First-principles data

tetragonal SrRuO₃ (I4/mcm) / DFT (PBEsol) / DOS within ~0.2 eV of EF 0.547 states/eV per atom / spin polarization near the Fermi level -18.74 % / energy relative to the Pnma phase -5.73 meV atom⁻¹
hexagonal Ge1 Pd2 (P6₃/mmc) / DFT (PBEsol) / DOS within ~0.2 eV of EF 0.530 states/eV per atom
monoclinic Hf1 N4 Nb1 Ti1 V1 (P2/m) / DFT (PBEsol) / DOS within ~0.2 eV of EF 0.469 states/eV per atom / spin polarization near the Fermi level 1.89 % / highest spin magnetic moment among all atomic sites 0.552 Bohr magnetons
monoclinic Ag3 Bi2 In3 (Pm), pressure: 6 GPa / PBE+D3 / DOS within ~0.2 eV of EF 0.362 states/eV per atom
monoclinic Ge2 Mn1 Mo1 (P2₁), +1% (001) biaxial strain / DFT (LDA) / DOS within ~0.2 eV of EF 0.696 states/eV per atom / spin polarization near the Fermi level 2.26 % / highest spin magnetic moment among all atomic sites 2.311 Bohr magnetons
cubic Ac1 H2 (Fm-3m), uniaxial [111] strain of -0.75% / r2SCAN+rVV10 / DOS within ~0.2 eV of EF 0.284 states/eV per atom / mean Fermi speed 6.018 10⁵ m/s / E_strained − E_unstrained 0.372 meV atom⁻¹ / stress along the uniaxial loading direction (positive for tension) -0.858 GPa
Y3ScCu4 (Im-3m) / r2SCAN+SOC / DOS within ~0.2 eV of EF 0.608 states/eV per atom
cubic Cd1 O1 (Fm-3m), pressure: 3 GPa / DFT (PBEsol) (remark: doubtful) / DOS within ~0.2 eV of EF 0.042 states/eV per atom
tetragonal Al2 N1 P1 (P-4m2), +0.8% (110) biaxial strain / DFT (PBEsol) (remark: doubtful) / DOS within ~0.2 eV of EF 0.104 states/eV per atom
rhombohedral Sb2 Se2 Sn1 Te2 (R-3m), (0001) in-plane biaxial strain of +1.6%, no out-of-plane cell relaxation / DFT (PBEsol) / DOS within ~0.2 eV of EF 0.232 states/eV per atom / E_strained − E_unstrained 5.079 meV atom⁻¹ / mean in-plane stress σ∥ (positive = tensile) 1.805 GPa
ordered W₀.₂₅Mo₀.₇₅Se₀.₂₅Te₁.₇₅, nanosheet, +1.5% equibiaxial in-plane strain / RPBE / DOS within ~0.2 eV of EF 0.279 states/eV per atom
tetragonal Co2 Pd1 Pt1 Si2 (P-4m2), uniaxial [001] strain of +4.5% / DFT (PBEsol) / DOS within ~0.2 eV of EF 0.533 states/eV per atom / E_strained − E_unstrained 21.93 meV atom⁻¹ / stress along the uniaxial loading direction (positive for tension) 11.04 GPa
rhombohedral ordered Si₀.₅Ge₀.₃Sn₀.₂ (R3m) / AM05 / DOS within ~0.2 eV of EF 0.077 states/eV per atom
Re1 S3 Se1 W1, nanosheet, -3% in-plane uniaxial strain perpendicular to the shortest lattice vector / DFT (PBE) / DOS within ~0.2 eV of EF 0.607 states/eV per atom / E_strained − E_unstrained 8.054 meV atom⁻¹ / uniaxial stress (tension positive) -2.203 N/m
BTaC2 (P3m1) / DFT (PBE) / DOS within ~0.2 eV of EF 0.448 states/eV per atom
ZrMoN2 (P3m1), on the lattice of TiMoN2 / DFT (r2SCAN) / DOS within ~0.2 eV of EF 0.445 states/eV per atom / mean Fermi speed 2.496 10⁵ m/s